Simulation summary

- silver tetrabromomercurate (space group I-4): HSEsol magnetization M 0.00 μ_B/atom
- AlAuY (space group P-62m): r²SCAN magnetization M 0.00 μ_B/atom